Ba4MgS5 in R-3m was studied in mBEEF, where its formation energy equals -2.2 eV per atom. Within r2SCAN, MgNi2Al in P6_3/mmc, hexagonal is found to have a formation energy of -0.3 eV per atom. Within PBEsol, CsRbHOBr in Cm, monoclinic is found to have a formation energy of -1.5 eV per atom. HfRu2Sb2 in I4/mmm, tetragonal was studied in RPA@r2SCAN, where its formation energy equals 0.1 eV per atom. Within PBEsol, VNbCN in I4_1md, tetragonal is found to have a formation energy of -0.8 eV per atom. Zr2InN in R3m, rhombohedral was studied in HSE06 (remark: doubtful: it includes the strain energy of another functional's geometry), where its formation energy equals -1.2 eV per atom. B20 CoGe was studied in r2SCAN, where its formation energy equals 0.0 eV per atom. Ag2GeSTe2 in P3m1, trigonal was studied in PET-OMat-S (machine-learned potential), where its formation energy equals 0.0 eV per atom. Within OFR2, La2OsPd in Amm2 (remark: doubtful: it includes the strain energy of another functional's geometry) is found to have a formation energy of -0.4 eV per atom. As measured, Zn3Ag (P63/mmc) has a formation enthalpy of -21.8 kJ/mol (298 K). Within PET-OMat-S (machine-learned potential), Zn3Ag in Cmmm is found to have a formation energy of 0.0 eV per atom. Within HSE06, HfIrPtAu in Pmmm, orthorhombic is found to have a formation energy of -0.8 eV per atom. Within LDA, CuZn2AlSe4 in I-42m, tetragonal (remark: doubtful: it includes the strain energy of another functional's geometry) is found to have a formation energy of -0.6 eV per atom.